c-Si, pair made of a gold substitutional and an iron interstitial, charge 0, spin 3/2, about Cs symmetry, nucleus: Si with 4 Si at 2.34 to 2.41 Å and 1 Fe at 2.40 Å, 2.4 Å from the atom with the most spin, mean of 2 alike / HSE06 (remark: the isotropic part lacks core polarization) / isotropic ²⁹Si hyperfine coupling a 3.13 MHz / axial ²⁹Si hyperfine coupling b (A∥ = a + 2b) 1.76 MHz